Simulation summary

YNi/Ge (110) stack by r²SCAN -> γ_int -1.40 J/m2
ReO3/AlN (0001) stack by r²SCAN -> γ_int -3.70 J/m2
PtSn2/AlP (110) stack by r²SCAN -> γ_int 0.88 J/m2
CuAl on 3C-SiC(001) by r²SCAN -> γ_int 2.20 J/m2
ScCo/ZnS (001) stack by r²SCAN -> γ_int -0.32 J/m2
VIr/ZnO (10-10) stack by r²SCAN -> γ_int 1.36 J/m2
Be/InGaP2 (001) stack by r²SCAN -> γ_int 1.41 J/m2
Mo5Si3/AlN (10-10) stack by r²SCAN -> γ_int 2.88 J/m2
NiSi2/GaP (110) stack by r²SCAN -> γ_int 1.03 J/m2
Ta/AlP (001) stack by r²SCAN -> γ_int -0.31 J/m2
WB/diamond (001) stack by r²SCAN -> γ_int 5.06 J/m2
Sc3Si5/c-BN (001) stack by r²SCAN -> γ_int 2.78 J/m2
RhSb/AlN (10-10) stack by r²SCAN -> γ_int 2.41 J/m2
Pt3Sn/AlAs (001) stack by r²SCAN -> γ_int -0.01 J/m2
ZrNi2Si2/Ge (110) stack by r²SCAN -> γ_int 1.20 J/m2
HfSi/Si (001) stack, with S segregation by r²SCAN -> γ_int 1.40 J/m2